Computed values

crystal & space group & system & theory & remark & result & experimental value \\
\hline
Sn3Si2 & Imm2 & under uniaxial strain of +1% in the [010] direction & r²SCAN & - & lowest zone-center optical phonon frequency (negative if imaginary) 39.86 cm-1 & - \\
InPS3Se & P1 & under uniaxial strain of +3% in the [001] direction & N12 & - & energy relative to the unstrained structure 1.597 meV/atom; uniaxial stress σ (positive in tension) 0.831 GPa & - \\
HgCd2Mg2Te5 & R3m & - & r²SCAN & - & calculated energy gap 0.91 eV & - \\
BaNi2Si & R-3m & - & r2SCAN+rVV10 & - & density of electronic states g(E) within roughly 0.2 eV on either side of the Fermi level 0.680 states/eV per atom; average Fermi velocity 4.319 10⁵ m/s & - \\
CuRh3 & P4/mmm & - & MGGAC & - & density of electronic states g(E) within roughly 0.2 eV on either side of the Fermi level 0.981 states/eV per atom; average Fermi velocity 3.989 10⁵ m/s & - \\
zinc metavanadate & C2 & under +1.8% shear between [010] and [001] & PBEsol & - & energy relative to the unstrained structure 0.421 meV/atom; shear stress σs 0.562 GPa & - \\
ScRbGeBr2Cl4 & C2 & - & PET-OMat-S (machine-learned potential) & - & transverse wave speed cT in a polycrystalline solid 1.362 km/s; elastic-constant Debye temperature TD 140.2 K & - \\
CsAcF4 & P4/mmm & +1% uniaxial strain along [001] & PBEsol & - & energy relative to the unstrained structure 0.248 meV/atom; uniaxial stress σ (positive in tension) 0.660 GPa & - \\
GaNi2Zr3 & P4/mmm & - & PBEsol & - & bulk modulus B 135 GPa & - \\
Ni2AuPb & P4/mmm & - & PBEsol & - & c13 138.9 GPa; c33 178.2 GPa; c44 67.76 GPa; Poisson's ratio (Voigt–Reuss–Hill average) 0.378; speed of sound (longitudinal, polycrystalline) 3.783 km/s; transverse wave speed cT in a polycrystalline solid 1.677 km/s & - \\
Se & C2/m & - & r2SCAN+D3(BJ) & - & calculated energy gap 0.68 eV & Se (P3121): band gap = 1.74 eV \\
Ga4AsSb3 & Pmm2 & - & PET-OMat-S (machine-learned potential) & - & average volume per atom 28.4 A^3/atom & - \\
Sn2Ru & I4/mcm & ε_biax = -1% in the (110) plane & PBEsol & - & lowest zone-center optical phonon frequency (negative if imaginary) 65.12 cm-1 & - \\
AuGaSn & F-43m & - & rev-vdW-DF2 & - & average volume per atom 22.6 A^3/atom & - \\
TiHf4Sc & Amm2 & ε_biax = -2.4% in the (100) plane & HSE06 & - & calculated energy gap 0.00 eV & - \\
TiNbTa4C3 & P3m1 & - & MACE-MPA-0 (machine-learned potential) & without LO-TO splitting & top zone-centre optical mode 580 cm-1 & - \\